Simulation summary

We ran HSE06 + spin-orbit coupling on Na6WP4 [P63mc] and found that its intrinsic conductivity per unit relaxation time (σ/τ) at T = 900 K is 0.00020 ×10¹⁸ per Ω m s.
When Sr2CeO4 [Pbam, no. 55] (T = 600 K) is calculated with DFT-r2SCAN, the κph is 3.1 W/(m K), the isotopically pure lattice thermal conductivity is 3.1 W/(m K), the lattice thermal conductivity at a grain size of 100 nm is 2.5 W/(m K), the lattice contribution to the thermal diffusivity is 1.3 mm²/s, the CV/V is 2.44 MJ/(m³ K) and the heat-capacity-weighted anharmonic linewidth (% of frequency) is 5.3.
We ran r2SCAN+rVV10 and HSE06 on PdN2F3 [C2/m, no. 12] and found that its optical permittivity ε_opt is 3.30, its ε_ion is 0.95, its optical refractive index is 1.82, its birefringence magnitude is 0.592, its electronic zero-frequency reflectivity R(0) is 0.084 and its αel is 8.96 Å³ per formula unit.
When PdGaF6 [P-1, no. 2] (T = 600 K) is calculated with DFT-r2SCAN, the cubic anharmonicity of the forces at classical thermal amplitudes as a percentage of the harmonic term is 26, the 100 × τ_4ph⁻¹/τ_total⁻¹ for heat-carrying modes is 15 and the percent of lattice heat conduction due to interband phonon tunneling is 13.